DFT results

crystal  symmetry  system  functional  remark  result
RaCr₂Bi₂  I4/mmm, tetragonal  -1% isotropic strain within the (110) plane  PBEsol  -  lattice strain perpendicular to the (110) planes 1.055 %
Ca₂Nb₂Ni₁₁Pd  I4/mmm, tetragonal  -  BEEF-vdW  doubtful: it includes the strain energy of another functional's geometry  formation enthalpy -0.12 eV/atom
Sc₂Rh₄Ag₂B  I4/mmm, tetragonal  -  MACE-MPA-0 (machine-learned potential)  -  VRH shear modulus G 45.36 GPa; Young's modulus (Voigt–Reuss–Hill average) 123.3 GPa; elastic stiffness constant C11 231.1 GPa; elastic stiffness constant C12 75.31 GPa; elastic stiffness constant C13 123.9 GPa; elastic stiffness constant C33 207.6 GPa
V₄Mo₃Ni  P4/mmm, tetragonal  -  WC  -  magnetization M 0.00 μ_B/atom
In₄GaSb₂As₃  Cm, monoclinic  -  PET-OMAD-S (machine-learned potential)  -  average volume per atom 29.5 Å3/atom
FeRh2Al  P4/mmm  spins parallel  PBEsol  -  magnetization M 1.04 μ_B/atom
HfNiSi₃  Cmmm, orthorhombic  -  HSE06  -  average volume per atom 14.6 Å3/atom
C15 CaRh₂  -  -  BLYP  -  DOS within ~0.2 eV of EF 1.179 states/eV per atom